Computed values

I₂O₄Pb₃Te in Amm2, #38
functional: r²SCAN
cell volume per atom: 23 Å³ per atom

Ca₂MgSe₃ in P-3m1, #164, in the unit cell of Ca₂MgS₃
functional: PBE0-1/3
theoretical lowest direct bandgap: 5.185 eV

LaNi2As2 in I4/mmm, -1.5% biaxial strain in the (001) plane
functional: PBEsol+DMFT
theoretical band-gap energy: 0.0 eV

KRbLi2Cd2O4 in Cm
functional: PBEsol
bulk modulus K: 63 GPa

Al₂InNP₂ in I-4m2, #119
functional: MS2
reciprocal of the direction-averaged inverse hole effective mass: 0.260 mₑ

PbSnTe₂ in R-3m, #166
functional: WC
remark: doubtful: it includes the strain energy of another functional's geometry
ΔE_f: -0.3 eV per atom

Ti3HfIn2 in P4/mmm
functional: PET-MAD-S 1.6 (machine-learned potential)
bulk modulus K: 94 GPa

Au2GeSSe2 in Cmc21
functional: LDA
remark: doubtful: it relaxed to a cell whose proportions differ from the given one's by over 8%
theoretical lowest direct bandgap: 0.519 eV

HgSe₄SiTl₂ in I-42m, #121, applied [110]–[001] shear of +1.2%
functional: HSE06
remark: without LO-TO splitting
maximum zone-center phonon frequency (no LO-TO splitting): 408 cm^-1

AgAsCaO₄ in Cmcm, #63
functional: r2SCAN+D3(BJ)-ATM
ΔE_f: -1.9 eV per atom

Mg2Zn3O5 in Imm2
functional: HSE06
reciprocal of the direction-averaged inverse hole effective mass: 1.197 mₑ
G_H: 47.66 GPa
Young's modulus (Voigt–Reuss–Hill average): 128.1 GPa
Poisson's ratio (Voigt–Reuss–Hill average): 0.344
longitudinal sound velocity v_l (polycrystalline): 6.644 km s⁻¹
aggregate shear-wave velocity V_S: 3.242 km s⁻¹

CaVNiAs2 in I-4m2, on the lattice of SrVNiAs2
functional: N12
net magnetic moment μ: 0.2 μB/atom